Task: estimate the rev-vdW-DF2 result for an ordered monolayer of the sulfonic acid C4H10O3S (R-SO3H → RSO3* + ½ H2, R = butyl) on bare Co(0001) (4.76 molecules per nm², 1 per cell) (remark: this kind of calculation missed its lab check; such changes were mostly too negative).
Answer: coating-induced work function change -0.80 eV

Q: What does r²SCAN+rVV10 on rev-vdW-DF2 geometries give for an ordered monolayer of the amine C10H6F17N (R-NH2 → RNH2*, R = 1H,1H,2H,2H-perfluorodecyl) on clean W(110) (packing density 3.54 molecules/nm², 1 per supercell) (remark: this kind of calculation missed its lab check; such changes were mostly too negative)?
A: The coating-induced work function change is -1.47 eV.

Task: estimate the r²SCAN+rVV10 on rev-vdW-DF2 geometries result for an ordered monolayer of the phosphonic acid C8H19O3P (R-PO(OH)2 → RPO3* + H2, R = octyl) on bare Au(111) (3.43 molecules per nm², 1 per cell) (remark: this kind of calculation missed its lab check; such changes were mostly too negative; without the herringbone reconstruction).
Answer: coating-induced work function change 0.14 eV

Q: What does BEEF-vdW on rev-vdW-DF2 geometries give for an ordered monolayer of the phosphonic acid C18H39O3P (R-PO(OH)2 → RPO3H* + H*, R = octadecyl, H* on a surface anion) on bare (001) surface of the monoclinic polymorph of HfO2 (packing density 3.79 molecules/nm², 1 per supercell) (remark: this kind of calculation missed its lab check; such changes were mostly too negative)?
A: The work function change upon coating (vacuum level shift, no band bending) is -1.49 eV.